Calculated properties

rhombohedral BaLa2Fe [R3m] was studied in HSE06, where its density of states N(E) averaged over approximately EF ± 0.2 eV equals 0.791 states/eV per atom and its ⟨vF⟩ equals 2.817 10⁵ m/s. rhombohedral ordered InAs0.6Sb0.4 [R3m] was studied in PBEsol, where its cell volume per atom equals 30.7 Å³/atom. tetragonal NaGaSiO4 [I-4] was studied in LDA, where its arithmetic mean of the Voigt and Reuss shear moduli equals 22.34 GPa, its Hill Young's modulus EH equals 58.52 GPa, its C11 equals 101.9 GPa, its C12 equals 41.88 GPa and its C13 equals 44.01 GPa. rhombohedral BAl3Sb4 [R3m] was studied in LDA, where its cell volume per atom equals 25.7 Å³/atom. tetragonal MgNa2SnTe4 [I-4] was studied in r2SCAN (remark: doubtful: it relaxed to a cell whose proportions differ from the given one's by over 8%), where its formation energy per atom equals -0.77 eV per atom. Fr5HBr4 [I4/m] was studied in PBEsol, where its electron effective mass m* equals 0.57 mₑ. rhombohedral BiGaSe3 [R3m] was studied in rVV10, where its formation energy per atom equals -0.35 eV per atom. orthorhombic ordered InP0.75Sb0.25 [Pmm2] was studied in HSE06, where its cell volume per atom equals 27.8 Å³/atom. Within PBEsol, orthorhombic WTiRu2C4 [Pmm2] is found to have a lowest optical phonon frequency at Γ (imaginary shown as negative) of 124.9 cm-1, an electron-phonon interaction constant lambda of 0.347 and an electron mean free path (EMFP) at 300 K of 9.086 nm. Within Hartree-Fock+SOC, Ca2BiSbO6 [C2/m] (remark: without LO-TO splitting) is found to have a maximum zone-center phonon frequency (no LO-TO splitting) of 793 cm-1. Within GFN1-xTB (tight binding), 2H-niobium(IV) sulfide [P6_3/mmc] ((0001) plane strained biaxially by +2.4%, remaining dimensions unchanged) (remark: doubtful: it relaxed to a cell whose proportions differ from the given one's by over 8%) is found to have a density of states N(E) averaged over approximately EF ± 0.2 eV of 1.532 states/eV per atom, an energy difference ΔE with respect to the unstrained lattice of 9.501 meV per atom and an average in-plane normal stress (+ tensile, − compressive) of 3.345 GPa. tetragonal SrY3Zn2 [P4/mmm] was studied in PET-OMAD-S (machine-learned potential), where its formation energy per atom equals -0.17 eV per atom. tetragonal cadmium germanium diarsenide [P-4m2] was studied in LAK, where its cell volume per atom equals 26.9 Å³/atom. Within PBEsol, HgMn3STe3 [C2] is found to have a formation energy per atom of -0.07 eV per atom. L12 Pt3Ga was studied in PBEsol, where its density of states N(E) averaged over approximately EF ± 0.2 eV equals 0.624 states/eV per atom and its ⟨vF⟩ equals 3.592 10⁵ m/s. rhombohedral HfMoS4 [R3m] was studied in r2SCAN+rVV10 (remark: doubtful: it includes the strain energy of another functional's geometry), where its formation energy per atom equals -1.27 eV per atom. Cs2Ag2Cd2Te3Se [C2] was studied in r2SCAN, where its εs equals 12.6. Within PBEsol, Ba2ZrSnO6 [I4/m] is found to have an arithmetic mean of the Voigt and Reuss shear moduli of 93.95 GPa, a Hill Young's modulus EH of 235.4 GPa, a C11 of 280.1 GPa, a C12 of 102.8 GPa and a C13 of 91.23 GPa. A15 Mo3Al [Pm-3n] was studied in r2SCAN+rVV10, where its cell volume per atom equals 15.1 Å³/atom. Cd2Hg3SSe4 [R3m] was studied in HSE06, where its calculated energy gap equals 0.40 eV. Within AM05, monoclinic AlInSi2O7 [C2] is found to have a mean clamped-ion dielectric constant of 3.310 and a static refractive index n(0) averaged over directions of 1.819. Within PBEsol, monoclinic FeCoSn3Si [C2] (remark: doubtful) is found to have a maximum atom-resolved spin moment of 0.801 μB. Within PET-OMat-S (machine-learned potential), rhombohedral aluminium monoxycarbide [R-3m] is found to have an arithmetic mean of the Voigt and Reuss shear moduli of 118.8 GPa, a Hill Young's modulus EH of 293.1 GPa, a C11 of 354.9 GPa, a C12 of 106.6 GPa, a C13 of 84.80 GPa and a C33 of 385.7 GPa. Na2RuBr6 [R-3] was studied in r2SCAN (remark: doubtful: it includes the strain energy of another functional's geometry), where its formation energy per atom equals -1.11 eV per atom.